First-principles data

formula, symmetry, expt., theory, result
LaNi2Al3, Cmcm, -, r2SCAN, density 5.54 g/cc; E_compound − E_competing phases -22 meV atom⁻¹; cohesive energy 4.66 eV atom⁻¹; N(EF) 0.42 per eV per atom
Fe2GeRh5, P4/mmm, -, r2SCAN, density 10.76 g/cc; E_compound − E_competing phases 84 meV atom⁻¹; cohesive energy 5.26 eV atom⁻¹; N(EF) 0.72 per eV per atom
S4Sc3, Cmmm, -, r2SCAN, density 3.13 g/cc; E_compound − E_competing phases 6 meV atom⁻¹; cohesive energy 5.61 eV atom⁻¹; N(EF) 0.26 per eV per atom
Cd5S4Se, I-4, -, r2SCAN, density 4.91 g/cc; E_compound − E_competing phases 4 meV atom⁻¹; cohesive energy 2.77 eV atom⁻¹
CuO4Se, Pnma, -, r2SCAN, density 4.61 g/cc; E_compound − E_competing phases -26 meV atom⁻¹; cohesive energy 3.63 eV atom⁻¹
As2K8Te, R-3m, -, r2SCAN+rVV10, density 2.30 g/cc; E_compound − E_competing phases 10 meV atom⁻¹; cohesive energy 2.11 eV atom⁻¹
MnPd7, Fm-3m, -, r2SCAN, density 11.13 g/cc; E_compound − E_competing phases -1 meV atom⁻¹; cohesive energy 4.19 eV atom⁻¹; N(EF) 1.10 per eV per atom
LiTaTeO6, P-31c, -, r2SCAN, density 7.23 g/cc; E_compound − E_competing phases -15 meV atom⁻¹; cohesive energy 5.27 eV atom⁻¹
Gd2(CN2)NBr, Cmmm, -, r2SCAN, density 6.41 g/cc; E_compound − E_competing phases -54 meV atom⁻¹; cohesive energy 5.94 eV atom⁻¹
AsCuIn2S2, Cm, -, r2SCAN+rVV10, density 5.13 g/cc; E_compound − E_competing phases 37 meV atom⁻¹; cohesive energy 3.61 eV atom⁻¹
Bi2NiO6Tc, C2/c, -, r2SCAN+U, density 8.85 g/cc; E_compound − E_competing phases 31 meV atom⁻¹
LaO12Sc4Y3, Pm, -, r2SCAN+rVV10, density 5.19 g/cc; E_compound − E_competing phases 11 meV atom⁻¹; cohesive energy 7.32 eV atom⁻¹
Sr2Al2O5, Ima2, -, r2SCAN+rVV10, density 4.63 g/cc; E_compound − E_competing phases 32 meV atom⁻¹; cohesive energy 6.12 eV atom⁻¹
CoN3Sr3, P63/m, -, r2SCAN, density 4.56 g/cc; E_compound − E_competing phases -2 meV atom⁻¹; cohesive energy 4.20 eV atom⁻¹
CdMgSe2, P-4m2, -, r2SCAN+rVV10, density 4.50 g/cc; E_compound − E_competing phases 14 meV atom⁻¹; cohesive energy 3.22 eV atom⁻¹
C3N6Yb2, R-3c, -, r2SCAN, density 4.56 g/cc; E_compound − E_competing phases -36 meV atom⁻¹; cohesive energy 5.80 eV atom⁻¹
Ca2GaGeN, P21/m, -, r2SCAN, density 3.89 g/cc; E_compound − E_competing phases -25 meV atom⁻¹; cohesive energy 3.98 eV atom⁻¹
MgNiTi, P4/nmm, -, r2SCAN, density 4.62 g/cc; E_compound − E_competing phases 42 meV atom⁻¹; cohesive energy 3.91 eV atom⁻¹; N(EF) 0.86 per eV per atom
Fe3V(PO4)4, Pm, -, r2SCAN+U, density 3.59 g/cc; E_compound − E_competing phases 12 meV atom⁻¹
TcFe6Si, Cmmm, -, r2SCAN, density 7.97 g/cc; E_compound − E_competing phases 136 meV atom⁻¹; cohesive energy 4.88 eV atom⁻¹; N(EF) 0.73 per eV per atom
Cd2MgS3, Imm2, -, r2SCAN+rVV10, density 3.96 g/cc; E_compound − E_competing phases 21 meV atom⁻¹; cohesive energy 3.35 eV atom⁻¹
KO6ScSi2, C2/c, -, r2SCAN, density 3.25 g/cc; E_compound − E_competing phases -14 meV atom⁻¹; cohesive energy 6.27 eV atom⁻¹
O5SrZn4, P3m1, -, r2SCAN, density 5.32 g/cc; E_compound − E_competing phases 158 meV atom⁻¹; cohesive energy 3.92 eV atom⁻¹
GaHfRu, P-62m, -, r2SCAN, density 12.02 g/cc; E_compound − E_competing phases -26 meV atom⁻¹; cohesive energy 5.86 eV atom⁻¹; N(EF) 0.27 per eV per atom
GeHfV, I4/mmm, -, r2SCAN, density 10.06 g/cc; E_compound − E_competing phases -71 meV atom⁻¹; cohesive energy 5.66 eV atom⁻¹; N(EF) 0.33 per eV per atom
LiCr(CO3)2, R-3, -, r2SCAN+U, density 3.29 g/cc; E_compound − E_competing phases -53 meV atom⁻¹
ThTi2O6, C2/m, "density 6.08 g/cm³ (synthetic, solid-state reaction at 1610 C, X-ray diffraction)", r2SCAN, density 6.06 g/cc; E_compound − E_competing phases 0 meV atom⁻¹; cohesive energy 7.21 eV atom⁻¹
N2SnTi3, P63/mmc, -, r2SCAN, density 6.37 g/cc; E_compound − E_competing phases 34 meV atom⁻¹; cohesive energy 5.87 eV atom⁻¹; N(EF) 0.57 per eV per atom
beta-CrHgO4, -, CrHgO4 (monoclinic): density 6.06 g/cm³ (298 K), r2SCAN, density 5.84 g/cc; E_compound − E_competing phases -20 meV atom⁻¹; cohesive energy 3.87 eV atom⁻¹
AsCa3P2, P-62m, -, r2SCAN+rVV10, density 2.89 g/cc; E_compound − E_competing phases 10 meV atom⁻¹; cohesive energy 4.08 eV atom⁻¹
BaCu2Ge, R-3m, -, r2SCAN, density 6.36 g/cc; E_compound − E_competing phases 75 meV atom⁻¹; cohesive energy 3.71 eV atom⁻¹; N(EF) 0.39 per eV per atom
HgTe3Zn2, Cc, -, r2SCAN, density 6.45 g/cc; E_compound − E_competing phases 6 meV atom⁻¹; cohesive energy 2.14 eV atom⁻¹